Computed values

crystal & space group & theory & bulk modulus B$_{0}$ [GPa] \\
\hline
Mg$_{8}$Pd & I4/mmm & DFT-PBE & 43 \\
HfTaRh$_{4}$B$_{4}$ & P1 & DFT-r2SCAN & 264 \\